Calculated properties

Rh [Fm-3m], cleavage through a sheet of Ni on Rh sites in the (111) plane, 4.0 Ni per nm² or 1 per 4 primitive cells of the plane, neutral cell, cut between atomic planes 2.19 Å apart by RPBE on rescaled r²SCAN geometries (remark: not checked against measurements; may be of another magnetic state) -> relaxed W_sep (total for the two surfaces) 3.59 J/m2
Ge [Fd-3m, cubic], cleavage along the (100) plane, cleaved between atomic layers spaced 1.42 Å apart by r²SCAN+rVV10 on r²SCAN geometries (remark: not checked against measurements) -> relaxed work of separation W_sep in the 1×1 surface cell (both surfaces combined) 3.49 J/m2, ideal work of separation W_sep to create two unrelaxed surfaces 3.72 J/m2, maximum traction under rigid separation (estimated at the r2SCAN peak-traction opening) 25.0 GPa
LiTaO3 [R3c, rhombohedral], cleavage along the (10-11) plane, LiNbO3-type, cut containing steps, periodic in a 5.47 × 9.09 Å cell (angle 86°) by DFT (r2SCAN) (remark: not checked against measurements; may depend on the slab's thickness; the slab may have begun to change phase, so it may depend on the thickness) -> Griffith work of fracture after relaxation (both fracture surfaces together, lowest-energy structure identified by r2SCAN) 2.86 J/m2
AlN [P63mc, hexagonal], cleavage along the (10-11) plane, wurtzite, cleaved between planes 0.39 Å apart, Al-terminated on both faces by HSE06 on r²SCAN geometries (remark: not checked against measurements; may depend on the slab's thickness) -> relaxed work of separation W_sep in the 1×1 surface cell (both surfaces combined) 6.94 J/m2
Ir [Fm-3m, cubic], (111) cleavage through a layer of substitutional Li on Ir sites, 3.91 Li atoms/nm² (1 per 4 primitive surface cells), charge-neutral supercell, cleaved between atomic layers 2.22 Å apart by DFT (r2SCAN) (remark: not checked against measurements) -> relaxed W_sep (total for the two surfaces) 5.05 J/m2
MoP [P-6m2, hexagonal], cleavage along the (11-20) plane, WC-type structure, cut between atomic planes 1.62 Å apart, with Mo and P outermost on both sides, reconstructed in a cell of 3.18 × 11.21 Å by r²SCAN+rVV10 on r²SCAN geometries (remark: not checked against measurements; r2SCAN probably overstates the clean faces' magnetism; may depend on the slab's thickness) -> Griffith work of fracture after relaxation (both fracture surfaces together, lowest-energy structure identified by r2SCAN) 5.42 J/m2
PtCoO2 [R-3m], cleavage on the (0001) plane, delafossite structure, cut between atomic planes 2.00 Å apart, with O outermost on one side and Pt on the other by DFT (r2SCAN) (remark: not checked against measurements; r2SCAN probably overstates the clean faces' magnetism) -> relaxed work of separation W_sep in the 1×1 surface cell (both surfaces combined) 4.48 J/m2, σ_max of the rigid traction–separation curve 45.8 GPa, opening displacement at peak traction 0.36 Å